We ran HSE06 with spin-orbit coupling on Hg₃SeS₂ (C2) and found that its band gap by HSE06 with spin-orbit coupling is 1.53 eV.
When AgGaTe2 (I-42d) is calculated with HSE06 with spin-orbit coupling, the band gap by HSE06 with spin-orbit coupling is 1.02 eV and the inversion energy by HSE06 (negative if inverted) is 1.02 eV.
We ran HSE06 with spin-orbit coupling on Li₃Pd₄Sb (I4/mmm) and found that its band gap by HSE06 with spin-orbit coupling is 0.00 eV.
We ran HSE06 with spin-orbit coupling on In₂SnSe₄ (Cccm) and found that its band gap by HSE06 with spin-orbit coupling is 1.66 eV, its inversion energy by HSE06 (negative if inverted) is 2.03 eV and its topological band gap by HSE06 is 0.00 eV.
We ran HSE06 with spin-orbit coupling on Ga₄GeSb₂Te (I4̄2m) and found that its band gap by HSE06 with spin-orbit coupling is 0.69 eV and its inversion energy by HSE06 (negative if inverted) is 0.75 eV.
When In₂SnTe (I4̄2d) is calculated with HSE06 with spin-orbit coupling, the band gap by HSE06 with spin-orbit coupling is 0.33 eV and the inversion energy by HSE06 (negative if inverted) is 0.34 eV.
We ran HSE06 with spin-orbit coupling on MgO (Pm3̄m) and found that its band gap by HSE06 with spin-orbit coupling is 4.15 eV and its topological band gap by HSE06 is 0.00 eV.
When BiInTe (Pnma) is calculated with HSE06 with spin-orbit coupling, the band gap by HSE06 with spin-orbit coupling is 0.52 eV and the inversion energy by HSE06 (negative if inverted) is 0.70 eV.
We ran HSE06 with spin-orbit coupling on PbPtSe (Pca2₁) and found that its band gap by HSE06 with spin-orbit coupling is 0.00 eV.
When Sn₅Se₆ (R3̄m) is calculated with HSE06 with spin-orbit coupling, the band gap by HSE06 with spin-orbit coupling is 0.00 eV, the inversion energy by HSE06 (negative if inverted) is -0.19 eV and the topological band gap by HSE06 is 0.00 eV.
When Ag2In2SeS3 (C2) is calculated with HSE06 with spin-orbit coupling, the band gap by HSE06 with spin-orbit coupling is 1.23 eV.
When Sb₃Te (Cmcm) is calculated with HSE06 with spin-orbit coupling, the band gap by HSE06 with spin-orbit coupling is 0.00 eV and the topological band gap by HSE06 is 0.00 eV.
We ran HSE06 with spin-orbit coupling on Ge₂Se₃ (P3̄1m) and found that its band gap by HSE06 with spin-orbit coupling is 1.25 eV, its inversion energy by HSE06 (negative if inverted) is 1.25 eV and its topological band gap by HSE06 is 0.00 eV.
We ran HSE06 with spin-orbit coupling on Hg3CdTe4 (P-43m) and found that its band gap by HSE06 with spin-orbit coupling is 0.00 eV and its inversion energy by HSE06 (negative if inverted) is 0.01 eV.
When Sn3Te4 (R-3m) is calculated with HSE06 with spin-orbit coupling, the band gap by HSE06 with spin-orbit coupling is 0.00 eV and the topological band gap by HSE06 is 0.00 eV.